SnGeSi2O8 (Pm), fixed TiGeSi2O8 cell; evGW0@PBEsol; calculated E_gap 5.64 eV